Simulation summary

TiAl [P$\bar{3}$m1] by EAM (force field) (remark: doubtful: it relaxed to a cell whose proportions differ from the given one's by over 8%) -> volume per atom 17.7 Å3/atom
CaBe$_{2}$P$_{2}$ [P$\bar{3}$m1] by PBEsol (remark: without LO-TO splitting) -> top zone-centre optical mode 522 cm⁻¹